{"formula": "WNb2C3", "sg": "Amm2", "case": "on the lattice of WMo2C3", "xc": "r2SCAN", "theoretical band gap [eV]": 0.0}
{"formula": "S5 Se1 Sn2 Zr1", "sg": "P3m1, No. 156", "case": "on the lattice of TiSn2S5Se", "xc": "HSEsol", "theoretical band gap [eV]": 0.8}
{"formula": "Nb2 Pd1 Se6", "sg": "C2/m, No. 12", "xc": "HSE06", "theoretical band gap [eV]": 0.0}
{"formula": "AlNbO4", "sg": "Cmmm", "case": "-3% uniaxial strain along [100]", "xc": "HSE06", "theoretical band gap [eV]": 3.2}